Task: estimate the r2SCAN + spin-orbit coupling result for hole-type charge carriers in wolframite InTaO₄.
Answer: thermoelectric power (TEP) at 600 K with doping of 1e+18 per cubic centimetre 831 μV/K, thermoelectric power (TEP) at 600 K with doping of 1e+19 per cubic centimetre 633 μV/K, thermoelectric power (TEP) at 600 K with doping of 1e+20 per cubic centimetre 436 μV/K and thermoelectric power (TEP) at 600 K with doping of 1e+21 per cubic centimetre 247 μV/K

Q: What does r2SCAN + spin-orbit coupling give for conduction electrons in B1 CdSe (remark: The undoped crystal's own electrons and holes change the coefficient by 10 μV/K or more up to 10¹⁹ per cm³ at 300 K, up to 10²⁰ at 600 K and up to 10²⁰ at 900 K, and the second set's often at heavier doping and lower temperature too. Those values, of which some even have their sign reversed, hang on the overlap, and on giving electrons and holes the same relaxation time. r2SCAN can close a real gap. HSE06 gives these bands a gap of 0.27 eV)?
A: The thermoelectric power (TEP) at 600 K with doping of 1e+18 per cubic centimetre is 21 μV/K, the thermoelectric power (TEP) at 600 K with doping of 1e+19 per cubic centimetre is 12 μV/K and the thermoelectric power (TEP) at 600 K with doping of 1e+20 per cubic centimetre is -57 μV/K.

Task: estimate the r2SCAN + spin-orbit coupling result for conduction electrons in IrPTe (space group Pbca, orthorhombic) (remark: The undoped crystal's own electrons and holes change the coefficient by 10 μV/K or more up to 10¹⁸ per cm³ at 900 K, and the second set's often at heavier doping and lower temperature too. Those values hang on the gap, and on giving electrons and holes the same relaxation time. r2SCAN usually makes a gap too narrow. HSE06 gives these bands a gap of 1.54 eV).
Answer: thermoelectric power (TEP) at 600 K with doping of 1e+18 per cubic centimetre -582 μV/K, thermoelectric power (TEP) at 600 K with doping of 1e+19 per cubic centimetre -385 μV/K, thermoelectric power (TEP) at 600 K with doping of 1e+20 per cubic centimetre -199 μV/K and thermoelectric power (TEP) at 600 K with doping of 1e+21 per cubic centimetre -75 μV/K

Task: estimate the HSE06 + spin-orbit coupling result for conduction electrons in Al₅C₃N (space group P6₃mc, hexagonal).
Answer: thermoelectric power (TEP) at 600 K with doping of 1e+18 per cubic centimetre -574 μV/K, thermoelectric power (TEP) at 600 K with doping of 1e+19 per cubic centimetre -377 μV/K, thermoelectric power (TEP) at 600 K with doping of 1e+20 per cubic centimetre -191 μV/K and thermoelectric power (TEP) at 600 K with doping of 1e+21 per cubic centimetre -51 μV/K

Task: estimate the HSE06 + spin-orbit coupling result for electrons in Y2SiO4Se (space group Pbcm).
Answer: thermoelectric power (TEP) at 600 K with doping of 1e+18 per cubic centimetre -698 μV/K, thermoelectric power (TEP) at 600 K with doping of 1e+19 per cubic centimetre -500 μV/K, thermoelectric power (TEP) at 600 K with doping of 1e+20 per cubic centimetre -305 μV/K and thermoelectric power (TEP) at 600 K with doping of 1e+21 per cubic centimetre -132 μV/K

Q: What does HSE06 + spin-orbit coupling give for holes in CdZrF6 (space group Fm-3m)?
A: The thermoelectric power (TEP) at 600 K with doping of 1e+18 per cubic centimetre is 805 μV/K, the thermoelectric power (TEP) at 600 K with doping of 1e+19 per cubic centimetre is 606 μV/K, the thermoelectric power (TEP) at 600 K with doping of 1e+20 per cubic centimetre is 408 μV/K and the thermoelectric power (TEP) at 600 K with doping of 1e+21 per cubic centimetre is 209 μV/K.

Task: estimate the r2SCAN + spin-orbit coupling result for conduction electrons in SrSc₂O₄ (strontium scandium oxide) (space group Fd3̄m, cubic).
Answer: thermoelectric power (TEP) at 600 K with doping of 1e+18 per cubic centimetre -636 μV/K, thermoelectric power (TEP) at 600 K with doping of 1e+19 per cubic centimetre -438 μV/K, thermoelectric power (TEP) at 600 K with doping of 1e+20 per cubic centimetre -245 μV/K and thermoelectric power (TEP) at 600 K with doping of 1e+21 per cubic centimetre -88 μV/K

Task: estimate the HSE06 + spin-orbit coupling result for hole-type charge carriers in Zn₂Ge₂AsP₃ (space group C2, monoclinic).
Answer: thermoelectric power (TEP) at 600 K with doping of 1e+18 per cubic centimetre 583 μV/K, thermoelectric power (TEP) at 600 K with doping of 1e+19 per cubic centimetre 387 μV/K, thermoelectric power (TEP) at 600 K with doping of 1e+20 per cubic centimetre 210 μV/K and thermoelectric power (TEP) at 600 K with doping of 1e+21 per cubic centimetre 80 μV/K

Q: What does HSE06 + spin-orbit coupling give for holes in ThRhSb (space group F-43m)?
A: The thermoelectric power (TEP) at 600 K with doping of 1e+18 per cubic centimetre is 606 μV/K, the thermoelectric power (TEP) at 600 K with doping of 1e+19 per cubic centimetre is 411 μV/K, the thermoelectric power (TEP) at 600 K with doping of 1e+20 per cubic centimetre is 241 μV/K and the thermoelectric power (TEP) at 600 K with doping of 1e+21 per cubic centimetre is 131 μV/K.

Task: estimate the r2SCAN + spin-orbit coupling result for hole-type charge carriers in half-Heusler TmNiSb (remark: The undoped crystal's own electrons and holes change the coefficient by 10 μV/K or more up to 10¹⁹ per cm³ at 600 K and up to 10²⁰ at 900 K, and the second set's often at heavier doping and lower temperature too. Those values hang on the gap, and on giving electrons and holes the same relaxation time. In the DFT code and without spin-orbit coupling, HSE06 gives these bands a gap of 0.41 eV).
Answer: thermoelectric power (TEP) at 600 K with doping of 1e+18 per cubic centimetre 111 μV/K, thermoelectric power (TEP) at 600 K with doping of 1e+19 per cubic centimetre 297 μV/K, thermoelectric power (TEP) at 600 K with doping of 1e+20 per cubic centimetre 190 μV/K and thermoelectric power (TEP) at 600 K with doping of 1e+21 per cubic centimetre 61 μV/K

Q: What does HSE06 + spin-orbit coupling give for conduction electrons in ZnTiF₆ (zinc titanium fluoride) (space group R3̄, rhombohedral) (remark: The electrons are so heavy that they may hop rather than move in bands, which the calculation assumes)?
A: The thermoelectric power (TEP) at 600 K with doping of 1e+18 per cubic centimetre is -893 μV/K, the thermoelectric power (TEP) at 600 K with doping of 1e+19 per cubic centimetre is -694 μV/K, the thermoelectric power (TEP) at 600 K with doping of 1e+20 per cubic centimetre is -496 μV/K and the thermoelectric power (TEP) at 600 K with doping of 1e+21 per cubic centimetre is -297 μV/K.

Task: estimate the HSE06 + spin-orbit coupling result for electrons in Ba3CaBi2O9 (space group P-3m1).
Answer: thermoelectric power (TEP) at 600 K with doping of 1e+18 per cubic centimetre -406 μV/K, thermoelectric power (TEP) at 600 K with doping of 1e+19 per cubic centimetre -216 μV/K and thermoelectric power (TEP) at 600 K with doping of 1e+20 per cubic centimetre -73 μV/K

Task: estimate the r2SCAN + spin-orbit coupling result for conduction electrons in rhombohedral NdAlO₃.
Answer: thermoelectric power (TEP) at 600 K with doping of 1e+18 per cubic centimetre -627 μV/K, thermoelectric power (TEP) at 600 K with doping of 1e+19 per cubic centimetre -430 μV/K, thermoelectric power (TEP) at 600 K with doping of 1e+20 per cubic centimetre -236 μV/K and thermoelectric power (TEP) at 600 K with doping of 1e+21 per cubic centimetre -75 μV/K

Q: What does HSE06 + spin-orbit coupling give for electrons in Bi3AlO6 (space group Cmc21)?
A: The thermoelectric power (TEP) at 600 K with doping of 1e+18 per cubic centimetre is -680 μV/K, the thermoelectric power (TEP) at 600 K with doping of 1e+19 per cubic centimetre is -482 μV/K, the thermoelectric power (TEP) at 600 K with doping of 1e+20 per cubic centimetre is -285 μV/K and the thermoelectric power (TEP) at 600 K with doping of 1e+21 per cubic centimetre is -98 μV/K.

Q: What does r2SCAN + spin-orbit coupling give for hole-type charge carriers in Ba₂HfSnO₆ (barium hafnium tin oxide) (space group Fm3̄m, cubic)?
A: The thermoelectric power (TEP) at 600 K with doping of 1e+18 per cubic centimetre is 810 μV/K, the thermoelectric power (TEP) at 600 K with doping of 1e+19 per cubic centimetre is 612 μV/K, the thermoelectric power (TEP) at 600 K with doping of 1e+20 per cubic centimetre is 413 μV/K and the thermoelectric power (TEP) at 600 K with doping of 1e+21 per cubic centimetre is 216 μV/K.

Task: estimate the HSE06 + spin-orbit coupling result for conduction electrons in Ge₇Si₂₅ (space group P1, triclinic).
Answer: thermoelectric power (TEP) at 600 K with doping of 1e+18 per cubic centimetre -596 μV/K, thermoelectric power (TEP) at 600 K with doping of 1e+19 per cubic centimetre -399 μV/K, thermoelectric power (TEP) at 600 K with doping of 1e+20 per cubic centimetre -207 μV/K and thermoelectric power (TEP) at 600 K with doping of 1e+21 per cubic centimetre -63 μV/K